First-principles data

low-density amorphous structure of InGaZnO4 at 5.24 grams per cubic centimetre, O atom (bonded to 2 In and 2 Zn; 3.13 Å from the defect) at interstitial H (charge -1; as H on metal; nearest metals In at 1.8 Å, In at 2.8 Å, Ga at 3.0 Å, Zn at 3.2 Å and In at 3.3 Å) by LAK on r2SCAN geometries (remark: such values missed their lab check; a learned potential made the glass; usually not the lowest form at this charge; includes a lasting rearrangement of the glass) -> quadrupole coupling C_Q of ¹⁷O 5.13 MHz